DFT (r2SCAN) predicts that Bi₁₂ZrO₂₀(211) surface (I23, cubic) has a surface energy of 0.53 J/m2. DFT (r2SCAN) gives ScRh₃Al₂(10-14) surface (P-3m1, trigonal) a surface energy of 1.96 J/m2. DFT (r2SCAN) predicts that the (111) surface of ScHfSi2 (Amm2) has a surface energy of 1.49 J/m2. DFT (r2SCAN) gives Ti₆C₃O₂(10-1) surface (C2/m, monoclinic) a surface energy of 1.80 J/m2. DFT (r2SCAN) gives γ2-Cr₅Al₈(11-20) surface a surface energy of 1.40 J/m2. r2SCAN+rVV10 gives the (10-3) surface of SbAs3Te6 (P21/m) a surface energy of 0.21 J/m2. DFT (r2SCAN) gives the (121) surface of MnGa2S4 (I-4) a surface energy of 0.59 J/m2. DFT (r2SCAN) gives Hf₃Zr₂Ni₂(201) surface (C2/m, monoclinic) (treated as non-magnetic) a surface energy of 1.96 J/m2. r2SCAN+rVV10 predicts that KLa₂CuSe₄(001) surface (Cmcm, orthorhombic) has a surface energy of 0.55 J/m2. r2SCAN+rVV10 predicts that the (101) surface of B10F12 (I41/a) has a surface energy of 0.13 J/m2. r2SCAN+rVV10 predicts that YZnAsO(001) surface (P4/nmm, tetragonal) has a surface energy of 1.05 J/m2. r2SCAN+U gives the (100) facet of sarcopside-type trinickel bis(orthophosphate) a surface energy of 0.60 J/m2. DFT (r2SCAN) predicts that the (021) surface of K3SbO4 (P2/c) has a surface energy of 0.41 J/m2. DFT (r2SCAN) gives Co2Si-type distrontium germanide(100) surface a surface energy of 0.61 J/m2. DFT (r2SCAN) predicts that the (103) surface of MnFe2Co3 (P4/mmm) has a surface energy of 2.68 J/m2. DFT (r2SCAN) predicts that barium zinc oxide(01-12) surface (P3₁21, trigonal) has a surface energy of 0.84 J/m2.